A Ga atom (neighbours O at 1.82, 1.83, 1.86 and 1.93 Å; nearest metal Ga at 3.03 Å; 4.93 Å from the defect) at an O vacancy (charge +1; the missing O was bonded to 2 Ga and 1 Zn; nearest metals Ga at 1.9 Å, Zn at 2.0 Å, Ga at 2.2 Å, Ga at 3.2 Å and Ga at 3.5 Å) in amorphous Ga-Zn-O with Ga:Zn = 2:1 was studied in LAK on r2SCAN geometries (remark: not checked against measurements; a learned potential made the glass; the isotropic part lacks core polarization; this form is never the stable one in HSE06), where its isotropic ⁶⁹Ga hyperfine coupling equals 47.1 MHz, its principal ⁶⁹Ga hyperfine value (smallest in size) equals 45.0 MHz, its principal ⁶⁹Ga hyperfine value (middle in size) equals 45.7 MHz and its principal ⁶⁹Ga hyperfine value (largest in size) equals 50.6 MHz.

One CH4 molecule in borophosphosilicate glass (Si<sub>28</sub>B<sub>6</sub>P<sub>4</sub>O<sub>75</sub>, B:P:Si = 3:2:14) (lowest-energy site in one cell, centered 2.97 Å from the nearest atom of the pristine glass, shortest contact H–O 2.52 Å) was studied in r2SCAN+rVV10 (remark: not checked against measurements; the glass is a bond-switching model), where its solution energy (from the free gas, negative if bound) equals -0.28 eV and its zero-point correction to the solution energy equals 0.06 eV.

Within B2GP-PLYP-D3(BJ)//ωB97X-D3(BJ), the gas-phase dissociation EtCp → C5H4 (SMILES [C]1C=CC=C1) + C2H5 (parent molecule: ethylcyclopentadienyl radical) (remark: not checked against measurements) is found to have a bond dissociation energy at 0 K of 4.38 eV.

Within PBEsol ΔSCF on r2SCAN+rVV10 geometries, a surface O atom (bonded to 2 Al, and to Si of the adsorbate; accepting an H bond from O; 0.2 Å above the adsorbate-free surface's top heavy atom) beside the adsorbed product of the step O-H* + SiMe3Cl → O-SiMe3* + HCl on α-Al<sub>2</sub>O<sub>3</sub> (0001) (hydroxylated, bridging OH: 15.3 nm⁻²) (adsorbate coverage of 0.73 per nm²) (remark: its lab check passed, but had no case like this; the product may have lower forms) is found to have a core-level O 1s binding energy (from the vacuum level of the adsorbate-free surface, calibrated to one measured line) of 534.99 eV and a core-level O 1s binding-energy shift (relative to the substrate's own line) of 0.64 eV.